Simulation summary

optB88-vdW gives Hf3Se4Te2 (P3m1) a DOS near EF (about ±0.2 eV) of 0.205 states/eV per atom.
WC gives TaAgAl (No. 107) (at the lattice parameters of TaPtAl) a DOS near EF (about ±0.2 eV) of 0.455 states/eV per atom and a mean magnitude of the group velocity on the Fermi surface of 4.424 10⁵ m/s.
rSCAN gives Ag₃Bi (No. 59) (at the lattice parameters of Ag₃Sb) a DOS near EF (about ±0.2 eV) of 0.260 states/eV per atom.
SCAN gives SnGe₄C (No. 156) a DOS near EF (about ±0.2 eV) of 0.168 states/eV per atom.